crystal, method, remark, standard deviation over sites of the filled Kohn-Sham level of H (charge -1) [eV]
H_i in a-Sn-Zn-O (Sn:Zn = 1:1), HISS, a learned potential made the glass; leaves out levels buried in the valence band, 0.23
"H_i defect in amorphous In-Ga-Mg oxide, cation ratio In:Ga:Mg = 1:1:1", HISS, a learned potential made the glass; leaves out levels buried in the valence band, 0.26